Computed values

When MoO2Cl2 adsorbed on a full inhibitor layer of (dimethylamino)trimethylsilane (bound by SiMe3(NMe2) → SiC5H14N* + H*; 2.7 per nm²) on CoSi$_2$(111) (bare, Si-Co-Si termination) (1.10 nm² cell) is calculated with r²SCAN+rVV10 (remark: not checked against measurements; it binds more strongly between the inhibitors), the molecular adsorption energy (negative if bound) is -0.48 eV.
We ran HSE06-D3(BJ)//r²SCAN+rVV10 on MoO2Cl2 adsorbed on a full inhibitor layer of butylphosphonic acid (bound by BuPO3H2 + OH* → PC4H10O3* + H2O; 1.4 per nm²) on native oxide of tungsten, modeled as amorphous WO$_3$ with 4.1 OH per nm² (1.46 nm² cell) (remark: not checked against measurements; includes a rearrangement of the surface; one patch of a glass that a learned potential made) and found that its molecular adsorption energy (negative if bound) is -0.82 eV.
We ran r²SCAN+rVV10 on bis(ethylcyclopentadienyl)ruthenium adsorbed on a full inhibitor layer of aniline (bound by aniline + OH* → C6H6N* + H2O; 4.6 per nm²), less one molecule per cell, on hydroxylated monoclinic HfO$_2$($\bar{1}$11) surface with 2.3 terminal and 2.3 bridging OH groups per nm² (1.31 nm² cell) (remark: not checked against measurements) and found that its molecular adsorption energy (negative if bound) is -0.82 eV.
We ran r²SCAN+rVV10 on tricarbonyl(2,3-dimethylbutadiene)ruthenium adsorbed on hydroxylated rutile SnO$_2$(110), with 4.7 terminal OH and 4.7 bridging OH per nm² (1.29 nm² cell) (remark: not checked against measurements; sensitive to the slab's thickness) and found that its molecular adsorption energy (negative if bound) is -0.66 eV.
We ran rev-vdW-DF2//r²SCAN+rVV10 on tetrakis(dimethylamido)hafnium adsorbed on a full inhibitor layer of aniline (bound by aniline → C6H6N* + H*; 2.7 per nm²), less one molecule per cell, on NiSi(010) (bare, space group Pnma, shortest axis b) (1.13 nm² cell) (remark: not checked against measurements; the slab has a lower form) and found that its molecular adsorption energy (negative if bound) is -1.00 eV.
When Mo(CO)6 adsorbed on a full inhibitor layer of butanethiol (bound by BuSH → C4H9S* + ½ H2; 5.6 per nm²), less one molecule per cell, on bare (100) face of TiN (1.78 nm² cell) is calculated with r²SCAN+rVV10 (remark: not checked against measurements; the reference layer relaxed to a lower form), the molecular adsorption energy (negative if bound) is -0.41 eV.
We ran r²SCAN+rVV10 on tricarbonyl(trimethylenemethane)ruthenium adsorbed on a full inhibitor layer of aniline (bound by aniline → C6H6N* + ½ H2; 2.7 per nm²), less one molecule per cell, on bare W(110) (1.48 nm² cell) (remark: not checked against measurements) and found that its molecular adsorption energy (negative if bound) is -3.24 eV.
We ran rev-vdW-DF2//r²SCAN+rVV10 on MoCl5 adsorbed on clean Ru(10$\bar{1}$0) surface (0.92 nm² cell) (remark: this method missed its lab check on desorption; its electronic state is in doubt; r2SCAN+rVV10's magnetism here may be an artefact) and found that its molecular adsorption energy (negative if bound) is -6.97 eV.
We ran rev-vdW-DF2//r²SCAN+rVV10 on methoxo(methyl)bis(methylcyclopentadienyl)hafnium adsorbed on NH$_2$-terminated α-cristobalite SiO$_2$(101) (4.9 NH$_2$/nm²) (1.63 nm² cell) (remark: not checked against measurements; the slab has a lower form; the surface is metastable, as it has a lower form) and found that its molecular adsorption energy (negative if bound) is -0.82 eV.
We ran ωB97M-V//r²SCAN+rVV10 on MoO2Cl2 adsorbed on hydroxylated hexagonal La2O3(0001), with 10.0 OH per nm² (1.20 nm² cell) (remark: not checked against measurements; includes a surface proton's move; the slab has a lower form; the surface has many forms, and lower ones may exist) and found that its molecular adsorption energy (negative if bound) is -3.07 eV.
When H2O adsorbed on a full inhibitor layer of (dimethylamino)trimethylsilane (bound by SiMe3(NMe2) + H* → SiC3H9* + C2H7N; 2.8 per nm²) on wurtzite CoO(0001) with 5.7 bridging OH per nm² (a model of cobalt's native oxide) (1.40 nm² cell) is calculated with rev-vdW-DF2//r²SCAN+rVV10 (remark: r2SCAN+rVV10 missed its lab check on layers' densities and losses; includes a rearrangement of the surface; this method nearly closes the oxide's gap), the molecular adsorption energy (negative if bound) is -0.46 eV.
We ran rev-vdW-DF2//r²SCAN+rVV10 on bis(ethylcyclopentadienyl)ruthenium adsorbed on clean Ir(111) surface (1.02 nm² cell) (remark: this method missed its lab check on desorption; crowded by its periodic images; the adsorbed molecule has a nearly broken bond) and found that its molecular adsorption energy (negative if bound) is -2.46 eV.